Calculations on Cs3KAu2As2 in Pm with r2SCAN meta-GGA yield an orientationally averaged effective hole mass (harmonic average) of 1.427 m_e and a highest zone-center phonon frequency of the computed cell of 203.6 1/cm. With r2SCAN meta-GGA, we obtain for CaMgTe2 in R-3m a unit cell dimension a of 4.355 angstrom, a c of 21.43 angstrom, a density of 4.522 g/cm^3 and an average nearest-neighbor distance of 3.045 angstrom. Calculations on ScZnGa₂ in R3̄m with PET-MAD-S 1.6 (machine-learned potential) (remark: without LO-TO splitting) yield an ω_max(Γ) of 238 1/cm. With r2SCAN meta-GGA, we obtain for RbGaBrCl₂ in P1 a volume of 34.0 Å3/atom.